Simulation summary

## N/Al(100) with 0.8 N atoms nm⁻² adsorbed on the originally clean surface, reaction 1/2 N2(g) → N(surface), in-plane supercell area: 1.27 nm2
rev-vdW-DF2//r2SCAN+rVV10 results
remark: r2SCAN+rVV10 missed its lab check; a rebuilt layer, which a real surface needn't reach
average reaction energy from zero to this coverage: -1.23 eV

## cubic tantalum (Ta) [Im$\bar{3}$m, #229], substitutional Y (Ta site) at the 1/2⟨111⟩ dislocation of screw character, 1/2⟨111⟩ dislocation, line along ⟨111⟩, one defect every 8.5 Å along the dislocation
GGA-PBEsol results
nearest-neighbor distance of Y in the bulk: 2.92 Å
Löwdin partial charge of Y in bulk material: -0.34 e